Computed values

1. Cd4BeS5 (R3m): GGA-PBEsol CBM effective mass 0.15 m0